Computed values

| formula | space group | theory | result |
|---|---|---|---|
| Y2Pd3Al5 | Ibam | r2SCAN | calculated E_gap 0.0 eV |
| tetragonal Li2SrGeTe4 | I-42m | r²SCAN+rVV10 | E_form -1.0 eV atom⁻¹ |
| In2TeSe2 | I41md | r²SCAN+rVV10 | calculated density 5.05 g/cm3; energy relative to competing phases 9 meV per atom; cohesion energy 3.22 eV atom⁻¹ |
| monoclinic Sc15NbGe32 | Cm | r2SCAN | calculated density 5.87 g/cm3; energy relative to competing phases 24 meV per atom; cohesion energy 4.54 eV atom⁻¹; total density of states (TDOS) at EF 0.34 per eV per atom |
| tetragonal HfNbO4 | I41md | r²SCAN+rVV10 | calculated density 7.59 g/cm3; energy relative to competing phases 95 meV per atom; cohesion energy 7.40 eV atom⁻¹ |
| Hf3BTe3 | P21/m | r2SCAN | E_form -0.9 eV atom⁻¹ |
| rhombohedral La3YTi4O14 | R-3m | r2SCAN | calculated density 5.53 g/cm3; energy relative to competing phases 50 meV per atom; cohesion energy 6.98 eV atom⁻¹ |
| hexagonal Ba3FeN3 | P63/m | r2SCAN | mean atomic volume 23 Å³ per atom |